RPBE on r²SCAN geometries gives W on Ru's site in amorphous Ru72B28 (mean over sites) (remark: not checked against measurements; a learned potential made the glass; other atoms move most in some hops; sites were chosen for an easy hop of the host's atom) a vacancy-mediated migration barrier into an adjacent Ru vacancy of 0.72 eV.